Simulation summary

O3 adsorbed on fluorinated anatase TiO2(001), with 4.7 terminal F per nm², coverage 0.78 per nm², intact; rev-vdW-DF2//r²SCAN+rVV10 (remark: not checked against measurements; the real surface's reconstruction is left out); ΔE_ads (negative means binding): -0.33 eV
HCl* on RuAl(100) (Al-terminated) with 5.6 Cl per nm² pre-adsorbed, surface cell area 1.07 nm²; rev-vdW-DF2 (remark: this method missed its lab check on clean surfaces; an adsorbed state may be short-lived; the search may have missed a lower arrangement of the layer); binding energy to the surface (negative if bound): -0.78 eV
MoF₆/monoclinic HfO₂(001) adsorption system, bare surface, associative (non-dissociative) adsorption at 0.95 nm⁻²; RPBE-D3//r²SCAN+rVV10 (remark: not checked against measurements; partly dissociated, with a bond stretched by over 18%; the surface is metastable, as it has a lower form; at best metastable, as a reacted form is lower in r2SCAN+rVV10; a bond of the surface opens); ΔE_ads (negative means binding): -1.82 eV
AlCl on the (001) face of Al/Cu-terminated η2-CuAl in the b < c < a setting; r²SCAN+rVV10//rev-vdW-DF2 (remark: the same calculation in rev-vdW-DF2 missed its lab check); binding energy to the surface (negative if bound): -2.16 eV; formation energy (reference species: Al(s), HCl(g), H₂(g)): -1.39 eV
C₂H₂ adsorbed on the Rh(100) surface; RPBE//rev-vdW-DF2 (remark: the same calculation in rev-vdW-DF2 missed its lab check); binding energy to the surface (negative if bound): -2.56 eV; ΔE_f [CH₄(g)/H₂(g) reference]: 1.98 eV
Al-terminated Ni₂Al₃(10-11) slab carrying adsorbed Al(CH₃CH(CH₂)CH₃)F₂; optB88-vdW//rev-vdW-DF2 (remark: the same calculation in rev-vdW-DF2 missed its lab check); binding energy to the surface (negative if bound): -2.59 eV; E_f (vs. Al(s), CH₄(g), HF(g), H₂(g)): -3.00 eV
RuCl2(CO)3 adsorbed on Ru/Si-terminated CsCl-type RuSi(110) precovered with 6.2 CH3 per nm², surface cell area 0.97 nm²; optB88-vdW//rev-vdW-DF2 (remark: the same calculation in rev-vdW-DF2 missed its lab check on clean surfaces; the surface itself rearranges; the layer rearranges into a higher form than its reference, and a lower one may exist; an adsorbed state may be short-lived); binding energy to the surface (negative if bound): -1.70 eV; adsorption energy relative to that on the clean surface (positive = destabilized): 1.40 eV
MoI₄ on Si-precovered Mo(110) (10.7 Si/nm²), surface cell area 1.12 nm²; optB88-vdW//rev-vdW-DF2 (remark: the same calculation in rev-vdW-DF2 missed its lab check on clean surfaces; an adsorbed state may be short-lived); binding energy to the surface (negative if bound): -2.95 eV
acetylacetone (enol) adsorbed on β-Si3N4(10-10) with 4.5 NH2 and 4.5 NH per nm², associative (non-dissociative) adsorption at 0.76 nm⁻²; RPBE-D3//r²SCAN+rVV10 (remark: not checked against measurements; at best metastable, as a reacted form is lower in r2SCAN+rVV10); ΔE_ads (negative means binding): -0.88 eV
MoF₆ on hydroxylated wz-ZnO(10-10) (3.0 terminal OH, 3.0 bridging OH, 3.0 H₂O per nm²), associative (non-dissociative) adsorption at 0.75 nm⁻²; r²SCAN+rVV10 (remark: not checked against measurements; at best metastable, as a reacted form is lower in r2SCAN+rVV10; a bond of the surface opens); ΔE_ads (negative means binding): -1.83 eV
N₂O on CH₃/Ru(0001) at a precoverage of 5.9 CH₃/nm², surface cell area 1.02 nm²; RPBE//rev-vdW-DF2 (remark: the same calculation in rev-vdW-DF2 missed its lab check on clean surfaces); binding energy to the surface (negative if bound): -0.21 eV
SiCl₄(ads) on NiSi(111) (Ni/Si-terminated, precovered with Cp at 1.9 × 10¹⁴ cm⁻²), surface cell area 1.54 nm²; rev-vdW-DF2 (remark: this method missed its lab check on clean surfaces); binding energy to the surface (negative if bound): -0.49 eV
CuI(ads) on θ-CuAl₂(001) (Al-term., 3.4 CH₃CH(CH₂)CH₃/nm² preadsorbed), surface cell area 1.46 nm²; optB88-vdW//rev-vdW-DF2 (remark: the same calculation in rev-vdW-DF2 missed its lab check on clean surfaces; the surface itself rearranges); binding energy to the surface (negative if bound): -3.28 eV; adsorption energy relative to that on the clean surface (positive = destabilized): -0.10 eV
EtSH adsorbed on a free monolayer of MoSe2, coverage 0.66 per nm², intact; ωB97M-V//r²SCAN+rVV10 (remark: not checked against measurements); ΔE_ads (negative means binding): -0.39 eV
SiCl₃CH₃ on the Mo/Si-terminated (110) surface of tetragonal MoSi₂; RPBE//rev-vdW-DF2 (remark: the same calculation in rev-vdW-DF2 missed its lab check); binding energy to the surface (negative if bound): -0.23 eV; reaction energy of formation from gaseous CH₄, SiH₄, HCl and H₂: -2.19 eV
TaCl₅ on H-terminated 4H-SiC(0001), all top-layer Si dangling bonds capped by H, associative (non-dissociative) adsorption at 1.02 nm⁻²; ωB97M-V//r²SCAN+rVV10 (remark: not checked against measurements); ΔE_ads (negative means binding): -0.44 eV
Ru(EtCp)2 adsorbed on fluorinated bixbyite In2O3(111), with 3.4 bridging F per nm², associative (non-dissociative) adsorption at 0.56 nm⁻²; ωB97M-V//r²SCAN+rVV10 (remark: not checked against measurements); ΔE_ads (negative means binding): -1.41 eV
ZrI₃ on Al-terminated D0₂₃-ZrAl₃(110); RPBE//rev-vdW-DF2 (remark: the same calculation in rev-vdW-DF2 missed its lab check); binding energy to the surface (negative if bound): -2.20 eV; formation energy (reference species: Zr(s), HI(g), H₂(g)): -4.82 eV
SiMe3(NHSiMe3) adsorbed on Si0.5Ge0.5(100)-(2×1), with one Cl on each dimer atom, associative (non-dissociative) adsorption at 0.82 nm⁻²; HSE06-D3//r²SCAN+rVV10 (remark: not checked against measurements; one random arrangement of the alloy); ΔE_ads (negative means binding): -0.57 eV
Si₃H₈ adsorbate on the Si-terminated (011) surface of IrSi (axis setting b < a < c) precovered with 7.6 Cl atoms per nm², surface cell area 1.57 nm²; RPBE//rev-vdW-DF2 (remark: the same calculation in rev-vdW-DF2 missed its lab check on clean surfaces); binding energy to the surface (negative if bound): 0.21 eV
CO on GaN(0001) with a 3/4-monolayer H termination on surface Ga (25% of top Ga uncapped), associative (non-dissociative) adsorption at 0.95 nm⁻²; HSE06-D3//r²SCAN+rVV10 (remark: not checked against measurements; the slab has an unscreened polarization field); ΔE_ads (negative means binding): -0.79 eV
HI on F-precovered Ir(111) (13.6 F/nm²), surface cell area 1.03 nm²; rev-vdW-DF2 (remark: this method missed its lab check on clean surfaces; an adsorbed state may be short-lived); binding energy to the surface (negative if bound): -1.59 eV
Si(OEt)4 adsorbed on bare Cu2O(111), associative (non-dissociative) adsorption at 0.81 nm⁻²; ωB97M-V//r²SCAN+rVV10 (remark: not checked against measurements); ΔE_ads (negative means binding): -2.68 eV
RhF₆ adsorbed on Si-terminated MnP-type RhSi(011) (axes b < a < c) precovered with 20.2 Rh per nm², surface cell area 1.58 nm²; r²SCAN+rVV10//rev-vdW-DF2 (remark: the same calculation in rev-vdW-DF2 missed its lab check on clean surfaces; an adsorbed state may be short-lived); binding energy to the surface (negative if bound): -6.56 eV